First-principles data

[RPBE on r2SCAN+rVV10 geometries] tetragonal P4mm KNbO3(001) slab between two Ir-terminated IrAl(001) contacts held at the same potential, 17 cation planes thick, ending in NbO2, CsCl-type IrAl strained to fit the film, abrupt single-domain model (remark: not checked against measurements; the electrode is strained by up to 6.1%; sensitive to the k-mesh; carriers spilled into the film in r2SCAN+rVV10, so barriers and fields reflect a pinned band edge, not the interface): out-of-plane electric field in the film (negative when opposite to the polarization) = -1.8 MV/cm
[r2SCAN+rVV10] shorted metal-ferroelectric-metal structure of Pca2_1 Hf0.5Zr0.5O2(001) with Mo(110) as top and bottom electrodes, 8 cation planes thick, ordered alloy, bcc Mo strained to fit the film, abrupt single-domain model, polarization counted from cubic fluorite, with 1/2 O added for each outermost cation at its top interface, polarized toward the top interface (remark: not checked against measurements): out-of-plane electric field in the film (negative when opposite to the polarization) = -0.5 MV/cm